DFT results

rVV10 predicts that the neutral Te vacancy (site 1 of 2) in TiPt<sub>4</sub>Se<sub>8</sub>Te<sub>2</sub> (space group P3m1) (calculated in a cell of 45 atoms) has an electronic density of states near the Fermi level (within about 0.4 eV) of 0.420 states/eV per atom, a spin polarisation of the electronic states near the Fermi level of 8.73 %, a net spin magnetic moment per cell of 0.512 μ_B and a maximum local spin moment of 0.171 μ_B.

HISS gives Ba<sub>2</sub>SrAg (space group R3m) a calculated bandgap of 0.00 eV.

SCAN+rVV10 predicts that the (110) surface of FePt5 (space group P4/mmm) (7.7 Å film) has a magnetic moment per atom of 0.71 Bohr magnetons per atom.

hybrid DFT (HSE06) predicts that the (010) surface plane of Ni<sub>2</sub>SeTe<sub>2</sub> (space group P-1) (10.6 Å thin film) has a workfunction of 5.13 eV.

PET-MAD-S 1.6 (machine-learned potential) gives the (10-10) surface plane of HfPo (space group P6<sub>3</sub>/mmc) (12.8 Å thin film) a surface energy γ of 0.00 J/m^2.

hybrid DFT (HSE06) predicts that the neutral Se vacancy in MgZn<sub>5</sub>S<sub>5</sub>Se (space group P3m1) (48-atom simulation cell, with respect to the elemental phases) has a defect formation energy of 3.78 eV.

PBEsol+D3 predicts that neutral H in an interstitial position in Ga<sub>4</sub>Al<sub>4</sub>P<sub>7</sub>As (space group P1) (32-atom simulation cell, with respect to the elemental phases) (remark: doubtful: it includes the strain energy of another functional's geometry) has a defect formation energy of 1.72 eV.

vdW-DF-cx gives Co<sub>2</sub>FeAl (space group I4/mmm) a magnetic moment per atom of 1.24 Bohr magnetons per atom. As measured, Co2FeAl (Fm-3m) has a saturation moment per atom of 1.38 μB (at 4.2 or 5 K).